Calculated properties

At the r2SCAN meta-GGA level, ZrMnRh₂ (Fm3̄m) shows a lattice constant a of 6.335 Å.

According to r2SCAN meta-GGA, a copper-for-platinum substitution (site 3 of 4) in HfPt₉Sn₂ (P4/mmm) (1 in 36) has a lattice constant a of 4.014 Å, a lattice constant c of 12.06 Å, a mean distance from the doped site to its 12 nearest neighbours of 2.820 Å and a change in volume per atom of -0.338 %.

At the r2SCAN meta-GGA level, Hf₄AlC₂Se (P6̄m2) shows a lattice constant a of 3.349 Å and a lattice constant c of 13.35 Å.

At the r2SCAN meta-GGA level, an arsenic-for-copper substitution in cuprite cuprous oxide (1 in 16) shows a lattice constant a of 4.290 Å, a mean distance from the doped site to its 2 nearest neighbours of 2.125 Å and a change in volume per atom of 2.090 %.